DFT results

an interstitial Rb atom in amorphous hydrogenated silicon nitride, a-SiN:H, containing 20 at.% H (q = +1, E$_{F}$ = E$_{g}$/2 above the VBM, average of the lowest-energy sites of all cells) was studied in DD-PBE0 on r²SCAN geometries (remark: not checked against measurements; the glass is a bond-switching model; the guest binds to a flaw of the glass in some cells), where its solution energy (against a free Rb atom) equals -1.63 eV.

Within LAK on r²SCAN geometries, an In atom (bonded to 6 O; to 5 O without the defect; 2.94 Å from the defect) at an O vacancy holding one H (charge +1; as H on metal; the missing O was bonded to 3 In; nearest metals In at 2.1 Å, In at 2.3 Å, In at 2.6 Å, In at 2.9 Å and In at 3.3 Å) in amorphous mixed oxide of indium, gallium and zinc in the atomic proportions 5:1:6 (remark: such values missed their lab check, which had only other elements; a learned potential made the glass) is found to have a quadrupole coupling C_Q of ¹¹⁵In of -195 MHz.

Within RPBE//rev-vdW-DF2, CH$_{3}$NC(CH$_{3}$)NCHO(ads) → CH$_{3}$NC(CH$_{3}$)NCO(ads) + H(ads) on the Cu(111) surface is found to have an activation barrier from the adsorbed reactant of 1.33 eV.

Within scalar-relativistic r²SCAN, an isolated pair of neutral Na and Co atoms (lowest electronic state found) is found to have a highest occupied orbital energy (0.15 Å apart) of -7.80 eV, a highest occupied orbital energy (0.2 Å apart) of -6.83 eV, a highest occupied orbital energy (0.25 Å apart) of -6.13 eV, a highest occupied orbital energy (0.3 Å apart) of -5.95 eV, a highest occupied orbital energy (0.35 Å apart) of -6.75 eV and a highest occupied orbital energy (0.4 Å apart) of -7.16 eV.

The reaction Mo(CO)6 → Mo(CO)5* + CO* at a full inhibitor layer of acetic acid (bound by AcOH → C2H3O2* + ½ H2; 7.4 per nm²) on clean W(110) surface (10 Pa gas pressure, 1.48 nm² cell) was studied in transition-state theory on optB88-vdW//r²SCAN+rVV10 (remark: not checked against measurements; a structure isn't fully relaxed; from a constrained structure, not a true saddle; the final products' energy is unknown; the inhibitors move aside, over an unknown barrier; with estimated vibrations), where its log10 of the net rate per site in s⁻¹, ignoring competing reactions (150 °C) equals -72.1, its log10 of the net rate per site in s⁻¹, ignoring competing reactions (250 °C) equals -58.8 and its log10 of the net rate per site in s⁻¹, ignoring competing reactions (350 °C) equals -49.8.

Sb-substituted 3C-SiC (F-43m) at a doping level of 1.5×10²¹ atoms/cm³ (3.12% of Si lattice positions) (non-SOC calculation, ordered array of neutral impurities, host at its undoped r2SCAN lattice constants) was studied in HSE06 on r²SCAN geometries (remark: not checked against measurements), where its Fermi level above the conduction band edge (undoped host with as many electrons in jellium) equals 0.668 eV.

Within rev-vdW-DF2, the band of the scissor of NH2 bonded to Si (3 modes per cell) at the reacting site before the step N-H* + Si(nPr)Cl3 → N-Si(nPr)Cl2* + HCl on β-Si3N4(0001) with 6.0 NH2 and 6.0 NH per nm² (1.5 nm² cell) (remark: not checked against measurements) is found to have an infrared intensity (per cell, field normal to the surface) of 83 km/mol.

Dicarbonyl(cyclopentadienyl)(ethyl)ruthenium adsorbed on a full inhibitor layer of (dimethylamino)trimethylsilane (bound by SiMe3(NMe2) → SiC5H14N* + ½ H2; 1.9 per nm²), less one molecule per cell, on clean Ru(0001) surface (in-plane cell area 1.57 nm²) was studied in optB88-vdW//r²SCAN+rVV10 (remark: not checked against measurements), where its molecular adsorption energy (negative if bound) equals -2.82 eV.

the reaction CH2* → CH* + H* on Co/Si-terminated CoSi(100) was studied in harmonic transition-state theory on rev-vdW-DF2 (remark: this method missed its lab check on barriers), where its log10 of the forward rate constant in s⁻¹ (200 °C) equals 7.7, its log10 of the forward rate constant in s⁻¹ (300 °C) equals 8.6, its log10 of the forward rate constant in s⁻¹ (400 °C) equals 9.3 and its log10 of the backward rate constant in s⁻¹ (300 °C, per site at unit coverages) equals 9.7.

Within r²SCAN-D4//ωB97X-D3(BJ), the gas-phase dissociative electron attachment e⁻ + HfI(NMe2)3 → HfI(NMe2)2⁻ + NMe2 (remark: not checked against measurements) is found to have a thermochemical threshold energy at 0 K of 3.67 eV.

Within rev-vdW-DF2, decomposition of adsorbed CHC(C)O to adsorbed CCO and adsorbed CH on the Rh(211) surface is found to have a C-C distance in the transition state (breaking bond) of 1.88 Å, a magnitude of the transition state's imaginary frequency (rigid slab) of 406 cm-1, a net Bader charge on the adsorbate in the transition state of -0.72 e and a zero-point correction to the forward barrier of -0.10 eV.

the first intermediate in the aqueous cleavage of the Si-N bond of Si(NH2)(OH)2-NHSiH3 (a cluster model of silicon nitride) by acid hydrolysis with H3O⁺ (3 further explicit waters, etchant at 1 mol/L, associative path; at this point: adduct) was studied in ωB97M-V/SMD//B3LYP-D4, where its Si-N Wiberg bond order (bond to the leaving group) equals 0.74, its intrinsic atomic orbital charge on the central Si equals 1.82 e and its intrinsic atomic orbital charge on the leaving N equals -1.18 e.

Within unimolecular rate theory on r²SCAN-D4//PBE0-D3(BJ), gaseous Cu(iPr-amd) (10 Pa in 100 Pa of N2, iPr-amd: N,N'-diisopropylacetamidinate) (remark: the same calculation in ωB97M-V missed its lab check on main-group rates; the vapour is mostly oligomers, which may decompose faster; faster routes may be missing) is found to have a log10 of the total one-step unimolecular decomposition rate by way of monomers in s⁻¹ (100 °C) of -22.4, a log10 of the total one-step unimolecular decomposition rate by way of monomers in s⁻¹ (200 °C) of -12.2, a log10 of the total one-step unimolecular decomposition rate by way of monomers in s⁻¹ (300 °C) of -6.4, a log10 of the total one-step unimolecular decomposition rate by way of monomers in s⁻¹ (400 °C) of -2.8 and a temperature at which the total one-step unimolecular decomposition rate by way of monomers reaches 0.01 s⁻¹ of 430 °C.

the reaction Ta(N(CH3)2)4(NH)* → Ta(N(CH3)2)4N* + H* on N-terminated ε-TaN(10-11) was studied in harmonic transition-state theory on RPBE//rev-vdW-DF2, where its log10 of the forward rate constant in s⁻¹ (200 °C) equals 6.2, its log10 of the forward rate constant in s⁻¹ (300 °C) equals 7.3, its log10 of the forward rate constant in s⁻¹ (400 °C) equals 8.1 and its log10 of the backward rate constant in s⁻¹ (300 °C, per site at unit coverages) equals -1.1.

Within r²SCAN+rVV10, the etch step (*O)2SiF2 + CHF3(g) → (*O)SiF3 + *OCHF2 (CHF3 breaking the Si-O back bond) on α-quartz SiO2(0001) with 9.7 geminal silanols per nm² (1.44 nm² cell) is found to have a highest occupied level of the slab (before the step, relative to vacuum) of -8.17 eV, a lowest unoccupied level of the slab (before the step, relative to vacuum) of -1.95 eV and a change in the cell's outward dipole (at the transition state, from the surface before the step) of 0.25 e Å.

Within r²SCAN + Boltzmann transport with electron-phonon scattering, NbPd2 (Immm) (axes a < b < c) (remark: this method missed its lab check on Hall coefficients for a constant mean free path; so anisotropic that a polycrystal's value can lie far from the mean) is found to have an ordinary weak-field Hall coefficient at 295 K (negative if electron-like) (field along a) of 0.540 ×10⁻¹⁰ m³/C, an ordinary weak-field Hall coefficient at 295 K (negative if electron-like) (field along b) of -0.383 ×10⁻¹⁰ m³/C, an ordinary weak-field Hall coefficient at 295 K (negative if electron-like) (field along c) of 1.25 ×10⁻¹⁰ m³/C, an ordinary weak-field Hall coefficient at 295 K (negative if electron-like) (averaged over directions) of 0.468 ×10⁻¹⁰ m³/C and a phonon-limited Hall mobility at 295 K (from the means over directions) of 3.8 cm²/(V s).